orthorhombic Ca2Si (Pnma), interstitial Si by r2SCAN with HSE06 band edges → (2+/+) thermodynamic transition level above the valence band edge 0.03 eV, (2+/+) thermodynamic transition level below the conduction band edge 0.68 eV, (+/0) thermodynamic transition level above the valence band edge 0.41 eV, (+/0) thermodynamic transition level below the conduction band edge 0.30 eV
orthorhombic LaGaOSe2 (Pca2_1), (100) surface plane, terminated by half a layer of La2Se2, with Se beneath, from the bulk band edges by DFT-r2SCAN → conduction band minimum below the vacuum level 2.84 eV
triclinic CoMnV4O12 (P1), (01-1) surface plane, terminated by 2 O, with MnV2O2 beneath, from the bulk band edges by DFT-HSE06 → conduction band minimum below the vacuum level 5.29 eV
orthorhombic disilicon dinitride oxide (Cmc2_1), point defect Hf_Si, in the growth that favours it most by r2SCAN with HSE06 band edges → formation energy ΔEf with the Fermi level at the center of the bandgap 2.20 eV
monoclinic BaIn2O4 (P2_1/c), point defect In_Ba, site 4e at 0.25 0.74 0.31 by r2SCAN with HSE06 band edges → (+/0) thermodynamic transition level above the valence band edge 2.70 eV, (+/0) thermodynamic transition level below the conduction band edge 0.01 eV
cubic CdZn7Se8 (F-43m), point defect In_Cd by r2SCAN with HSE06 band edges (remark: further charges may be stable) → (+/0) thermodynamic transition level above the valence band edge 2.19 eV, (+/0) thermodynamic transition level below the conduction band edge 0.02 eV
tetragonal MgIn2SnAs4 (I-42m), point defect O_As by r2SCAN+rVV10 with HSE06 band edges → (+/-) thermodynamic transition level above the valence band edge 0.68 eV, (+/-) thermodynamic transition level below the conduction band edge 0.24 eV
MgSixGe1−xP2 (x = 0.625) (I-42d), chemically disordered alloy by DFT-r2SCAN → average first-neighbour Si–P interatomic distance 2.26 Å, average first-neighbour Ge–P interatomic distance 2.33 Å
monoclinic boron carbide (Cm), point defect As_C, site 2a at 0.2 0 0.99 by DD-RSH-CAM → (+/-) thermodynamic transition level above the valence band edge 3.30 eV, (+/-) thermodynamic transition level below the conduction band edge 0.72 eV
tetragonal NaInSnS4 (I-4), point defect V_S by DD-RSH-CAM (remark: further charges may be stable) → (2+/0) thermodynamic transition level above the valence band edge 1.70 eV, (2+/0) thermodynamic transition level below the conduction band edge 2.25 eV, (0/2-) thermodynamic transition level above the valence band edge 3.55 eV, (0/2-) thermodynamic transition level below the conduction band edge 0.40 eV
rhombohedral silicon oxide phosphate (R-3), point defect F_O, site 18f at 0.06 0.21 0.96 by r2SCAN with HSE06 band edges → (+/-) thermodynamic transition level above the valence band edge 4.83 eV, (+/-) thermodynamic transition level below the conduction band edge 3.01 eV
orthorhombic Ba2AlSbSe5 (Cmc2_1), point defect V_Al by r2SCAN+rVV10 with HSE06 band edges (remark: further charges may be stable) → (+/2-) thermodynamic transition level above the valence band edge 0.59 eV, (+/2-) thermodynamic transition level below the conduction band edge 1.33 eV, (2-/3-) thermodynamic transition level above the valence band edge 0.69 eV, (2-/3-) thermodynamic transition level below the conduction band edge 1.23 eV